DFT results

hybrid DFT (HSE06) predicts that Cd₂FeHgTe₄ (Pmm2, orthorhombic) has a largest atomic spin magnetic moment of 3.524 μB.
hybrid DFT (HSE06) gives Sr2NiTeO6 (Immm) (spins 120° spiral) a largest atomic spin magnetic moment of 1.717 μB and a ΔE with respect to the FM-start solution of -35.19 meV per Ni atom.
optPBE-vdW gives FeGe₂F₆ (P-1, triclinic) (-1% biaxial strain parallel to (001)) a largest atomic spin magnetic moment of 3.647 μB.
hybrid DFT (HSE06) gives CsErS2 (R-3m) a largest atomic spin magnetic moment of 2.998 μB.
r2SCAN+SOC gives eriochalcite (H₄CuO₂Cl₂) a largest atomic spin magnetic moment of 0.660 μB and a magnitude of the largest atomic orbital magnetic moment of 0.062 μB.
v2-sregTM predicts that FeIn₂S₄ (I-4, tetragonal) has a largest atomic spin magnetic moment of 3.252 μB.
DFT (r2SCAN) gives VIn3O6 (R3) (spins alternating (0001) planes) a largest atomic spin magnetic moment of 1.801 μB.
HSE06+D3(BJ) predicts that VSe2 (P-3m1) (spins ferromagnetic) has a largest atomic spin magnetic moment of 1.556 μB.
vdW-DF2 predicts that Tl2MnFCl3 (Immm) (remark: not the ground state) has a largest atomic spin magnetic moment of 4.649 μB.
rev-vdW-DF2 gives Mg₂MnCl₆ (C2/m, monoclinic) (alternating spin-up and spin-down (010) planes) a largest atomic spin magnetic moment of 4.422 μB and an energy difference ΔE with respect to the ferromagnetically initialised state of -1.25 meV per Mn atom.
hybrid DFT (HSE06) gives Zn₂GeVAs₄ (I-42m, tetragonal) (using the Zn₂GeSiAs₄ cell parameters) a largest atomic spin magnetic moment of 1.288 μB.
DFT (r2SCAN) gives Mn₂CoPt (Cmmm, orthorhombic) (using the Mn₂CoNi cell parameters) (remark: doubtful) a largest atomic spin magnetic moment of 3.239 μB.
B3LYP gives Na₃CrH₆ (C2/m, monoclinic) (-1.5% biaxial strain parallel to (001)) a largest atomic spin magnetic moment of 2.043 μB and a median photon energy of the optical transitions of 8.770 eV.
WC predicts that NaCrSe₂ (P-3m1, trigonal) (under 1.5 GPa) has a largest atomic spin magnetic moment of 2.765 μB, a spin-orbit-induced magnetic anisotropy energy (positive for an easy axis) of 0.005 meV atom⁻¹, a MAE density (easy axis if positive) of 0.040 MJ/m³ and an orbital magnetic moment of the most magnetic element of 0.001 μB. Experimentally, NaCrSe2 (R-3m) at ambient pressure has an ordered moment of 2.3 μB (for Cr, neutron diffraction).
hybrid DFT (HSE06) gives CaRuPb₂O₆ (R-3, rhombohedral) (R-3 ordering, 50% unlike pairs) a largest atomic spin magnetic moment of 1.722 μB.
DFT (r2SCAN) predicts that ScVB₂O₆ (R-3, rhombohedral) has a largest atomic spin magnetic moment of 1.577 μB.